DFT results

| formula | case | functional | remark | result |
|---|---|---|---|---|
| iron monoboride (210)/lithium fluoride (100) | - | r²SCAN+rVV10 | this method failed a lab check: work of separation | work of separation 0.41 J/m² |
| PtAl (110)/gallium antimonide (110) | - | r²SCAN+rVV10 | this method failed a lab check: work of separation | work of separation 1.72 J/m² |
| Ca$_4$P$_2$O (001) on a cesium hydride (100) substrate | - | r²SCAN+rVV10 with HSE06 band edges | - | valence offset (film less substrate) 1.87 eV; conduction offset (film less substrate) 0.69 eV |
| rhombohedral lanthanum aluminate (11$\bar{2}$0) on a zinc-blende boron nitride (110) substrate | - | r²SCAN+rVV10 with HSE06 band edges | - | valence offset (film less substrate) -1.89 eV; conduction offset (film less substrate) -2.43 eV |
| Ag$_3$In/zinc sulfide (001) Schottky contact | - | r²SCAN | - | interface energy 0.71 J/m² |
| 1L molybdenum ditelluride in contact with platinum (111) | - | r²SCAN+rVV10 with HSE06 band edges | this method failed a lab check: a barrier's change between two contacts, against spectra | electron barrier 0.862 eV; hole barrier 0.514 eV |
| Pd$_3$Sn/boron arsenide (001) Schottky contact | - | r²SCAN | - | interface energy 0.88 J/m² |
| PdCoO$_2$ (01$\bar{1}$2)/magnesium germanium phosphide (101) interface | - | r²SCAN+rVV10 with HSE06 band edges | this method failed a lab check: a barrier's change between two metals on one substrate | electron barrier 1.37 eV; hole barrier 0.72 eV |
| titanium nitride (001)–lithium oxide (111) interface | - | r²SCAN+rVV10 | this method failed a lab check: a work of adhesion's change between two substrates | work of separation 0.81 J/m²; work of adhesion (at most twice the metal's surface energy) 0.81 J/m²; contact angle 123 degrees |
| Li in an interfacial interstitial site of the Si$_{0.5}$Ge$_{0.5}$/Ge(001) heterostructure | 1.55×10¹⁴ per cm² | HSE | the alloy is an ordered stand-in | energy relative to the main interface site (as an interstitial, in the interior of Ge) 0.06 eV; energy relative to the main interface site (as an interstitial, in the interface) 0.00 eV; energy relative to the main interface site (as an interstitial, in the interior of Si0.5Ge0.5) -0.10 eV |
| Nb5Sb4 on Ge(111) | - | r²SCAN with HSE06 band edges | this method failed its lab check | electron barrier 0.62 eV; hole barrier 0.04 eV |
| cobalt aluminide (110)/copper gallium sulfide (101) interface | - | r²SCAN+rVV10 with HSE06 band edges | this method failed a lab check: a barrier's change between two metals on one substrate | electron barrier 1.08 eV; hole barrier 1.10 eV |
| molybdenum disilicide/silicon (001) Schottky contact, with Pt segregation | - | r²SCAN | - | interface energy 1.38 J/m² |
| magnesium silicide (111) on an aluminum phosphide (110) substrate | - | r²SCAN+rVV10 with HSE06 band edges | - | valence offset (film less substrate) 1.29 eV; conduction offset (film less substrate) -0.44 eV |
| scandium arsenide/aluminum nitride (000$\bar{1}$) Schottky contact | - | r²SCAN with HSE06 band edges | this method failed its lab check | electron barrier 2.64 eV; hole barrier 2.97 eV |
| MoTeS/HfSeS vdW heterojunction | - | r²SCAN+rVV10 with HSE06 band edges | - | electron barrier from the lower sheet into the upper -0.017 eV |
| a-BaO deposited on SiGe | - | dielectric-dependent PBE0 | a learned potential made the glass; this method failed its lab check | computed insulator gap 3.696 eV |
| Pd$_2$Ge (10$\bar{1}$1)/AgScO$_2$ (01$\bar{1}$2) | - | r²SCAN+rVV10 | this method failed a lab check: work of separation | work of separation 1.35 J/m² |
| tantalum nitride (10$\bar{1}$0) (P$\bar{6}$m2)/strontium titanate (100) | - | r²SCAN+rVV10 | this method failed a lab check: work of separation | work of separation 0.91 J/m² |
| ZrOs2 on SiGe(001) | - | r²SCAN | - | interface energy 0.29 J/m² |
| Cu$_3$Au (100)/hafnium disulfide (0001) | - | r²SCAN+rVV10 | this method failed a lab check: work of separation | work of separation 1.16 J/m² |
| molybdenum mononitride (10$\bar{1}$0)/silicon (110) | - | r²SCAN+rVV10 | this method failed a lab check: work of separation | work of separation 3.11 J/m² |
| rhenium (0001)/MgAu (111) | - | r²SCAN+rVV10 | - | work of separation 2.71 J/m²; shortest distance across 2.79 Å; contact potential 0.87 eV |
| VH2 on 6H-SiC(0001) | - | r²SCAN with HSE06 band edges | this method failed its lab check | electron barrier 0.25 eV; hole barrier 2.65 eV |
| Se in place of Ge or Si at the interface of SiO2 on Si0.5Ge0.5(001) | 1.62×10¹⁴ per cm² | HSE | another sort of site lies lower; energies inside the oxide are probably several eV too high; a lone dopant may differ; an idealized interface; this method failed its lab check | energy relative to the main interface site (in place of Ge, in the interior of Si0.5Ge0.5) 0.89 eV; energy relative to the main interface site (in place of Si, in the second atomic layer of Si0.5Ge0.5) 0.00 eV; energy relative to the main interface site (in place of O, in the interface) -1.44 eV; energy relative to the main interface site (in place of Si, in the interior of SiO2) 7.58 eV |
| Fe(110) on Si-ended La2SiO5(010) (X1 oxyorthosilicate structure) | - | r²SCAN+rVV10 | this method failed a lab check: a work of adhesion's change between two substrates | work of separation 1.12 J/m²; work of adhesion (at most twice the metal's surface energy) 1.12 J/m²; contact angle 127 degrees |
| I4/mmm TiGa3(101) on P63/mmc NbSe2(0001) | - | r²SCAN+rVV10 | - | work of separation 1.36 J/m²; shortest distance across 2.36 Å; contact potential -1.25 eV |
| rhodium (001)–tungsten trioxide (001) interface | - | r²SCAN+rVV10 | this method failed a lab check: a work of adhesion's change between two substrates | work of separation 0.97 J/m²; work of adhesion (at most twice the metal's surface energy) 0.97 J/m²; contact angle 133 degrees |
| SrTl (110)/strontium stannate (001) | - | r²SCAN+rVV10 | this method failed a lab check: work of separation | work of separation 2.04 J/m² |
| Ti3Cu4 on Ga2AsP(110) | - | r²SCAN | - | interface energy -0.29 J/m² |
| ThGe (100)/lutetium pyrosilicate (010) interface | - | r²SCAN+rVV10 with HSE06 band edges | this method failed a lab check: a barrier's change between two metals on one substrate | electron barrier 1.99 eV; hole barrier 4.73 eV |
| a-Al$_2$O$_3$–BeSi$_3$ interface | - | r²SCAN | a learned potential made the glass; this method failed a lab check: effective work function on HfO₂ | effective work function 3.768 eV |